crystal  case  method  result
foordite (tin niobate)  mobile holes (h⁺)  HSE06 + spin-orbit coupling  Seebeck coefficient (1e+18 cm⁻³ doping, 600 K) 622 μV/K; Seebeck coefficient (1e+19 cm⁻³ doping, 600 K) 424 μV/K; Seebeck coefficient (1e+20 cm⁻³ doping, 600 K) 231 μV/K; Seebeck coefficient (1e+21 cm⁻³ doping, 600 K) 70 μV/K
kermesite (antimony oxysulfide)  -  r2SCAN + spin-orbit coupling  S_undoped(900 K) -572 μV/K